Simulation summary

1. Sr5Ga2Sn (Fmmm), neutral Sn vacancy, 32-atom cell, from the pure elements: r²SCAN E_form 2.65 eV
2. Hf3Cu4Si2 (10-10) surface (P-62m), 5.4 Å film: GGA-PBEsol DOS near EF (about ±0.2 eV) 0.762 states/eV per atom
3. Ta2Nb2Mn (I4/mmm), neutral Nb vacancy, 25-atom cell: optB86b-vdW DOS near EF (about ±0.4 eV) 0.909 states/eV per atom
4. Zr5CdPb3 (P6_3/mcm): HSE12s DOS near EF (about ±0.4 eV) 0.640 states/eV per atom
5. InGa4Bi (11-20) surface (P6/mmm), 4.7 Å film: GGA-PBEsol (remark: doubtful) workfunction 4.35 eV
6. Ti4IrCu (P4/mmm), (110) surface, 6.4 Å film: GGA-PBEsol workfunction 4.07 eV
7. Au6CuSn12 (R-3): r²SCAN volume 25.6 Å3/atom
8. Ru3Ga2Al (Cmmm): BLYP calculated bandgap 0.00 eV
9. WTi2SiC4 (11-20) surface (P3m1), 6.5 Å film: SOGGA calculated bandgap 0.18 eV
10. Mo4Al3 (I4/mmm), W incorporated on the Mo sublattice (next to 6 Al and 8 Mo), 1 in 20: r2SCAN+rVV10 DOS near EF (about ±0.4 eV) 0.489 states/eV per atom
11. Ca2HfPt7P3 (I-4m2), neutral Pt vacancy (site 1 of 4), 26-atom cell: HSE DOS near EF (about ±0.4 eV) 0.252 states/eV per atom
12. YAg7Al5 (C2), neutral Ag on the Al site (site 2 of 3), 26-atom cell, from the pure elements: AM05 (remark: doubtful: it includes the strain energy of another functional's geometry) E_form 0.32 eV